Simulation summary

Within r2SCAN, Hf2CuAuZn8 [Immm] is found to have a heat of formation of -0.19 eV/atom. Al5As3Sb2 [Imm2, orthorhombic] was studied in PET-MAD-S 1.6 (machine-learned potential), where its heat of formation equals -0.45 eV/atom.